DFT results

With DFT (r2SCAN), we obtain for BeLi₂SnS₄ [I-4, #82] (remark: without LO-TO splitting) a top zone-centre optical mode of 509 cm^-1.
Calculations on SnPbSi₂O₈ [P2/m, #10] with DFT (PBEsol) yield a wavenumber of the lowest-lying optical phonon at the Brillouin zone centre (negative if imaginary) of 98.97 cm^-1.
With MACE-MPA-0 (machine-learned potential), we obtain for Cr₄Zn [I4/m, #87] an average volume per atom of 12.3 Å3/atom.
With PET-OMAD-S (machine-learned potential), we obtain for CaMgIn [P4/nmm] an elastic tensor component C44 of 21.52 GPa and a Poisson's ratio from the Hill-averaged bulk and shear moduli of 0.342.
Calculations on MgCd2F6 [P-31m] with rMS-RPBEl yield a hole conductivity effective mass (directional harmonic mean) of 2.046 m0.
Calculations on elpasolite cesium silver bismuth bromide (at a pressure of 1 GPa) with DFT (r2SCAN) yield a CBM effective mass of 0.29 m0.
Calculations on rhombohedral lanthanum ferrite (under biaxial strain of +2.4% in the (0001) plane) with PBEsol+DMFT yield a maximum long-time d-shell magnetic moment in the paramagnetic phase of 4.664 μB and a highest instantaneous on-site magnetic moment of the d electrons of 4.694 μB.
Calculations on Sc2CuSi2 [P4/mbm] with hybrid DFT (HSE06) yield an average volume per atom of 16.7 Å3/atom.
With DFT (PBEsol), we obtain for Ca₂Si₃O₈ [C2/m, #12] (remark: doubtful) a hole conductivity effective mass (directional harmonic mean) of 2.319 m0.
Calculations on Na₂AgTlBr₆ [R3, #146] with HISS yield an elastic tensor component C44 of 5.19 GPa, a Γ-point frequency of the computational cell's topmost phonon branch of 161.8 cm^-1, a Poisson's ratio from the Hill-averaged bulk and shear moduli of 0.390, a polycrystalline longitudinal elastic wave velocity vl of 2.568 km/s, a polycrystalline shear wave velocity of 1.090 km/s and an elastic Debye temperature θD of 118.6 K.
With r2SCAN+D3(BJ)-ATM, we obtain for Hg₂Be₃S₃Te₂ [R3m, #160] an electronic density of states near the Fermi level (within about 0.2 eV) of 0.049 states/eV per atom.
With hybrid DFT (HSE06), we obtain for La₂PbSnO₆ [R-3, #148] a theoretical lowest direct bandgap of 4.014 eV.
Calculations on Mg₂Cd₃S₄Se [Imm2, #44] with DFT (r2SCAN) yield a CBM effective mass of 0.21 m0.
With DFT-LDA, we obtain for TaZr₂MoP₄ [Pmm2, #25] an average volume per atom of 16.2 Å3/atom.
With RS-DDH, we obtain for ScGaN₂ [Pmc2₁, #26] a theoretical energy gap of 3.73 eV.
Calculations on NaCl-type strontium oxide (uniaxially strained by +1.5% along [001]) with hybrid DFT (HSE06) yield a theoretical energy gap of 4.72 eV. Experiment gives unstrained SrO (Fm-3m) a band gap of 5.8 eV.
With HISS+SOC, we obtain for TaZr₂Se₆ [P-3m1, #164] an electronic density of states near the Fermi level (within about 0.2 eV) of 0.268 states/eV per atom.
With hybrid DFT (HSE06), we obtain for FePtNi10 [C2/m] (-1.6% uniaxial strain along [010]) a net spin moment of 1.05 Bohr magnetons per atom.
Calculations on nickel metasilicate [R3c, #161] with DFT (PBEsol) (remark: without LO-TO splitting) yield a top zone-centre optical mode of 787 cm^-1.
Calculations on Na₂HfWO₆ [R-3, #148] with DFT (r2SCAN) yield a cell length a of 5.515 Å, a lattice parameter c of 13.64 Å, a theoretical density of 6.995 g cm⁻³ and an average distance from each atom to its closest neighbor of 2.024 Å.
Calculations on MoIrNiZn [I-4m2] with DFT-LDA yield a ΔEf of -0.14 eV/atom.
With DFT (r2SCAN), we obtain for Ga4AsSb3 [Pmm2] (remark: without LO-TO splitting) a top zone-centre optical mode of 245 cm^-1.
Calculations on titanium monotelluride [I4₁md, #109] with SOGGA11 yield a wavenumber of the lowest-lying optical phonon at the Brillouin zone centre (negative if imaginary) of 108.3 cm^-1.
With DFT (r2SCAN), we obtain for Pb₂Sn₂HgSe₅ [Cm, #8] (using the Pb₂Sn₂HgS₅ cell parameters) a theoretical energy gap of 0.30 eV.